First-principles data

compound, space group, case, functional, remark, result, observed
SrBi2O4, C2/m, under an applied pressure of 3 GPa, rev-vdW-DF2, doubtful, hole effective mass m_h* harmonically averaged over directions 1.571 m_0, -
Al4As3Sb, P-4m2, -, rSCAN, -, atomic volume 24.4 Å3/atom, -
chalcopyrite silver aluminium sulfide, I-42d, "+4.5% shear, axes [110] and [001]", HSE06, -, average electron effective mass 0.24 m_0, -
Y2MnNi4Sb3, P-4m2, -, LDA, -, magnetic moment per atom 0.35 Bohr magnetons per atom, -
PuCo3C, Pm-3m, -, LDA, -, magnetic moment per atom 0.96 Bohr magnetons per atom, -
AuRh7, Fm-3m, -, GFN1-xTB (tight binding), -, incompressibility 181 GPa, -
Ce2Ir3PdSi4, P-4m2, at 2.5 GPa, PBEsol, -, atomic volume 16.6 Å3/atom, -
Mn2Pd8Ga, C2/m, -, PBEsol, not the ground state, atomic volume 14.4 Å3/atom, -
Ge7Sn, P-43m, -, LDA, -, "Poisson's ratio (Hill) 0.212; theoretical Vickers hardness (H_v, empirical model) 7.200 GPa; longitudinal sound velocity v_l (polycrystalline) 4.821 km s⁻¹; transverse elastic wave velocity in the polycrystal 2.914 km s⁻¹; Debye temperature from elastic constants 336.4 K", -
ZrMn6AlIn3Sn2, P-6m2, (10-11)-layered antiferromagnetic order, PBEsol, -, density of states within about 0.4 eV of the Fermi energy 0.971 states/eV per atom; maximum site-projected spin moment 2.315 μB; energy referenced to the solution from a ferromagnetic initial guess 56.85 meV per Mn atom, -
Fe4P5O13, P-1, -, PBEsol, "not the ground state; doubtful: the cells may be in different spin or electronic states, so their differences needn't come from the stated change", atomic volume 12.8 Å3/atom, -
AgNi3Al4, P4/mmm, -, r²SCAN, -, incompressibility 158 GPa, -
KB2BiO6, R-3, -, SCAN, -, atomic volume 13.3 Å3/atom, -
CuHg2AlSe4, Cm, -, PBEsol, -, calculated energy band gap 0.00 eV, -
mercury(II) molybdate (HgMoO4), P2/c, -, r²SCAN, -, enthalpy of formation -1.57 eV per atom, -
Cr3Ge, Pm-3n, +1% uniaxial strain parallel to [111], M06-SX, -, calculated energy band gap 0.00 eV, "unstrained Cr3Ge (A15, Pm-3n): band gap 0 eV (a metal, no gap)"